First-principles data

compound, symmetry, system, method, EA [eV]
Ga2Cu2SeS3, C2, "(001) slab, S termination above Ga, from the bulk band edges", r2SCAN, 4.33
scheelite scandium orthovanadate, -, "(001) slab, 2 O termination above ScV, from the bulk band edges", HSE06, 4.82
Sn4MnTe5, I4, "(100) slab, SnTe termination above MnTe, from the bulk band edges", HSE06, 3.90
Zn2MnPd2O8, C2/m, "(31-1) surface, ending in O over O and PdO, from the bulk band edges", HSE06, 5.10
C10H18N2O7, Pc, "(010) surface, ending in H (out of CHO) over O (out of CO), HO (out of H2O), H (out of H2O), CH, C (out of CO), CO (out of CHO) and C, from the bulk band edges", r2SCAN+rVV10, 1.59
Zn2BeO3, Imm2, "(110) surface, ending in half a plane of O over Zn, from the bulk band edges", r2SCAN, 3.51
Zn2Cu2Ca3P4, P-3m1, "(0001) slab, Zn termination above P, from the bulk band edges", HSE06, 3.18
BaGa2O4 (barium gallate), Cmc21, "(110) slab, GaO2 termination above Ba, from the bulk band edges", HSE06, 3.02
KClO3 (potassium chlorate(V)), Pnma, "(011) slab, O termination above O and Cl, from the bulk band edges", HSE06, 0.30
Y3SbO7, Cmcm, "(001) slab, 2 O termination above YSb, from the bulk band edges", HSE06, 1.76
WCa2O5, C2, "(100) slab, O termination above Ca, from the bulk band edges", HSE06, 1.39
Bi2CaSr2, P-3m1, "(10-11) slab, Sr termination above Bi, from the bulk band edges", r2SCAN+rVV10, 2.13
MgHg2S3, Cmc21, "(110) surface, ending in HgS over HgS, from the bulk band edges", HSE06, 4.12
post-perovskite PtCaO3, -, "(130) slab, CaO termination above 2 O, from the bulk band edges", r2SCAN, 2.67
scheelite-type zirconium(IV) silicate, -, "(101) slab, ZrO termination above O, from the bulk band edges", r2SCAN, 1.75
CaZrAs2O8, I-4m2, "(332) slab, O termination above O and 2 O, from the bulk band edges", r2SCAN, 2.98